chalcopyrite InAgSe2, Mg_In by HSE06 → transition level above valence band (0/-1) 0.05 eV, transition level below conduction band (0/-1) 0.88 eV